DFT results

We ran PBEsol on HSE06 geometries on an indium–magnesium defect pair (InGa–MgGa) in gallium nitride (charge 0, spin 1/2, about C1 symmetry, nucleus: Ga with 4 N at 1.91 to 1.96 Å, 1.91 Å from the atom with the most spin, the 3rd highest in isotropic coupling's size of 3 such) (remark: may not be the lowest state of this charge; the cell is far too small for this state; not a gapped ground state in this method; sensitive to the k-mesh; the isotropic part lacks core polarization) and found that its isotropic hyperfine parameter a(⁶⁹Ga) is -17.8 MHz and its dipolar hyperfine coupling T(⁶⁹Ga) (A∥ = A_iso + 2T) is -0.50 MHz.